Calculated properties

When Cl incorporated on the O sublattice next to Hf incorporated on the Zr sublattice (Cl_{O}–Hf_{Zr}) in monoclinic ZrO2 (P21/c, monoclinic) (charge +1, on the O site with 3 Zr at 2.05 to 2.16 Å, atom: Cl with 1 Hf at 2.42 Å, 4 Zr at 2.43 to 3.30 Å and 9 O at 2.65 to 3.07 Å, part of the defect) is calculated with r2SCAN ΔSCF (remark: such values missed their lab check, which had only other elements), the Cl 2p XPS chemical shift vs. Cl on the O site (q = +1) is 0.04 eV, the initial-state contribution to the Cl 2p core-level shift relative to substitutional Cl on the O site in charge state +1 is 0.02 eV and the Cl 2p XPS shift due to final-state effects (referenced to chlorine substituting for oxygen in the +1 charge state) is 0.02 eV.